{"formula": "individual Mo adatom on Cu(100) in the presence of 0.25 ML of coadsorbed N", "xc": "RPBE", "remark": "the same calculation in r2SCAN+rVV10 missed its lab check on metal adatoms; the adatom is metastable, as it's lower once it enters or rearranges the surface; the added element's arrangement is assumed", "adsorption energy from the free atom (negative if bound) [eV]": -5.009}
{"formula": "individual Ru adatom on Rh(111) in the presence of 0.25 ML of coadsorbed Cl", "xc": "r²SCAN+rVV10", "remark": "this method missed its lab check on metal adatoms; the adatom is metastable, as it's lower once it enters or rearranges the surface; functionals disagree on its spin; the slab's magnetism may be an artefact; the added element's arrangement is assumed", "adsorption energy from the free atom (negative if bound) [eV]": -4.799}
{"formula": "single Mo adatom on 3% biaxially tensile-strained Ir(111)", "xc": "GGA-PBEsol", "remark": "the same calculation in r2SCAN+rVV10 missed its lab check on metal adatoms", "adsorption energy from the free atom (negative if bound) [eV]": -6.380}
{"formula": "single molybdenum adatom on two pseudomorphic layers of Ag on Mo(110)", "xc": "GGA-PBEsol", "remark": "the same calculation in r2SCAN+rVV10 missed its lab check on metal adatoms; the added element's arrangement is assumed", "adsorption energy from the free atom (negative if bound) [eV]": -2.520}
{"formula": "single Co adatom on one layer of pseudomorphic Ag on Ru(0001)", "xc": "RPBE", "remark": "the same calculation in r2SCAN+rVV10 missed its lab check on metal adatoms; the added element's arrangement is assumed", "adsorption energy from the free atom (negative if bound) [eV]": -1.949}
{"formula": "a single Mo adatom on two layers of pseudomorphic Cu on Co(0001)", "xc": "r²SCAN+rVV10", "remark": "this method missed its lab check on metal adatoms; the added element's arrangement is assumed", "adsorption energy from the free atom (negative if bound) [eV]": -2.579}
{"formula": "single tungsten adatom on two pseudomorphic layers of Ta on W(110)", "xc": "r²SCAN+rVV10", "remark": "this method missed its lab check on metal adatoms; the added element's arrangement is assumed", "adsorption energy from the free atom (negative if bound) [eV]": -6.047}
{"formula": "one S atom adsorbed on the Ta-terminated side of a clean θ-TaN(0001) slab", "xc": "rev-vdW-DF2", "remark": "not checked against measurements", "adsorption energy from the free atom (negative if bound) [eV]": -7.057}
{"formula": "single Cu adatom on Au(111) with both in-plane lattice constants reduced by 3%", "xc": "GGA-PBEsol", "remark": "the same calculation in r2SCAN+rVV10 missed its lab check on metal adatoms", "adsorption energy from the free atom (negative if bound) [eV]": -2.921}
{"formula": "a single Cu adatom on Ti(0001) under 3% of biaxial tension", "xc": "RPBE", "remark": "the same calculation in r2SCAN+rVV10 missed its lab check on metal adatoms", "adsorption energy from the free atom (negative if bound) [eV]": -3.002}
{"formula": "one Ir adatom on Si(111):H (one H on each surface Si)", "xc": "HSE06+D3(BJ)//r²SCAN+rVV10", "remark": "the same calculation in r2SCAN+rVV10 missed its lab check on metal adatoms; it lies within the top layers, so is no ordinary adatom; may depend on the cell and k-mesh", "adsorption energy from the free atom (negative if bound) [eV]": -5.235}
{"formula": "a single W adatom on one layer of pseudomorphic Ag on Pt(111)", "xc": "GGA-PBEsol", "remark": "the same calculation in r2SCAN+rVV10 missed its lab check on metal adatoms; the added element's arrangement is assumed", "adsorption energy from the free atom (negative if bound) [eV]": -2.953}
{"formula": "a single Ru adatom on bare C54-TiSi2(001)", "xc": "rev-vdW-DF2", "remark": "the same calculation in r2SCAN+rVV10 missed its lab check on metal adatoms; the adatom is metastable, as it's lower once it enters or rearranges the surface; the thin slab distorts; the surface is metastable, as it has a lower form", "adsorption energy from the free atom (negative if bound) [eV]": -6.751}
{"formula": "Al adatom on Al(111)", "xc": "r²SCAN+rVV10", "remark": "this method missed its lab check on metal adatoms", "adsorption energy from the free atom (negative if bound) [eV]": -2.866}
{"formula": "single Mo adatom on Ta(110) with both in-plane lattice constants reduced by 3%", "xc": "RPBE", "remark": "the same calculation in r2SCAN+rVV10 missed its lab check on metal adatoms", "adsorption energy from the free atom (negative if bound) [eV]": -4.673}
{"formula": "single Mo adatom on diamond(111), with one H on each top C atom", "xc": "rev-vdW-DF2", "remark": "the same calculation in r2SCAN+rVV10 missed its lab check on metal adatoms; the adatom is metastable, as it's lower once it enters or rearranges the surface; it has partly or wholly broken a bond of the surface", "adsorption energy from the free atom (negative if bound) [eV]": -0.618}
{"formula": "a single Cr adatom on monolayer MoS2", "xc": "rev-vdW-DF2", "remark": "the same calculation in r2SCAN+rVV10 missed its lab check on metal adatoms", "adsorption energy from the free atom (negative if bound) [eV]": -1.395}
{"formula": "Cu adatom on single-layer 1T-PtSe2", "xc": "HSE06+D3(BJ)//r²SCAN+rVV10", "remark": "the same calculation in r2SCAN+rVV10 missed its lab check on metal adatoms; may depend on the cell and k-mesh", "adsorption energy from the free atom (negative if bound) [eV]": -1.757}
{"formula": "Ti_1 on Ag(111)", "xc": "r²SCAN+rVV10", "remark": "this method missed its lab check on metal adatoms", "adsorption energy from the free atom (negative if bound) [eV]": -2.548}
{"formula": "a single Rh adatom on bare RuAl(110)", "xc": "r²SCAN+rVV10", "remark": "this method missed its lab check on metal adatoms; the program warned about an electronic state; the slab's magnetism may be an artefact", "adsorption energy from the free atom (negative if bound) [eV]": -4.951}